## TiS3 in Cmcm, orthorhombic, +0.75% biaxial strain in the (010) plane
HSEsol results
calculated smallest direct gap: 0.967 eV
experiment: unstrained TiS3 (P21/m): band gap = 1.3 eV